Simulation summary

intermetallic NbV$_5$W$_6$ (Immm, #71) | DFT (r2SCAN) | volume-normalised absorption cross-section of a small spherical particle in water over 400–700 nm: 11 μm²/μm³ | volume-normalised absorption cross-section of a small spherical particle in water over 700–1350 nm: 4.6 μm²/μm³
calcium gold germanide Ca$_6$Au$_5$Ge (Cmmm, #65) | DFT (r2SCAN) | volume-normalised absorption cross-section of a small spherical particle in water over 400–700 nm: 40 μm²/μm³ | volume-normalised absorption cross-section of a small spherical particle in water over 700–1350 nm: 3.6 μm²/μm³
intermetallic Nb$_2$RhPd (P4/mmm, #123) | DFT (r2SCAN) | volume-normalised absorption cross-section of a small spherical particle in water over 400–700 nm: 12 μm²/μm³ | volume-normalised absorption cross-section of a small spherical particle in water over 700–1350 nm: 3.7 μm²/μm³
intermetallic NbW$_3$ (P4/mmm, #123) | DFT (r2SCAN) | volume-normalised absorption cross-section of a small spherical particle in water over 400–700 nm: 12 μm²/μm³ | volume-normalised absorption cross-section of a small spherical particle in water over 700–1350 nm: 4.2 μm²/μm³